HSE gives ordered Mg$_2$Sn$_{0.75}$Ge$_{0.25}$ (space group Pm$\bar{3}$m) a theoretical minimum direct band gap of 0.37 eV, a theoretical fundamental gap including spin–orbit effects of 0.22 eV and a theoretical lowest direct bandgap including spin-orbit interaction of 0.22 eV.